Calculated properties

Q: What does HSE06+SOC give for electrons in Cd2Ge2AsP3 (C2)?
A: The maximum PF/τ at 300 K is 9.0 ×10¹⁰ W/(m K² s), the maximum PF/τ at 600 K is 34 ×10¹⁰ W/(m K² s) and the maximum PF/τ at 900 K is 67 ×10¹⁰ W/(m K² s).

Q: What does HSE06+SOC give for negative charge carriers (e⁻) in Ag2ZnSiO4 (Pc, #7)?
A: The maximum PF/τ at 300 K is 2.5 ×10¹⁰ W/(m K² s), the maximum PF/τ at 600 K is 7.0 ×10¹⁰ W/(m K² s) and the maximum PF/τ at 900 K is 13 ×10¹⁰ W/(m K² s).